Computed values

Q: What does HSE06 give for ordered CaMgTa0.5Nb0.5N3 (space group No. 5) (1 + 1 superlattice)?
A: The volume is 14 Å³ per atom.